First-principles data

| Crystal | Symmetry | Method | Result |
|---|---|---|---|
| triclinic Li2Pb9P12O40 | P-1 | r2SCAN shifted to the HSE06 gap with spin–orbit coupling | refractive index at 589 nm (at 46° from c) 1.87; refractive index at 589 nm (at 25° from a) 1.88; refractive index at 589 nm (at 48° from b) 1.89 |
| corundum-type lutetium sulfide | - | r2SCAN shifted to the HSE06 gap | refractive index at 589 nm (across c) 2.50; refractive index at 589 nm (along c) 2.48 |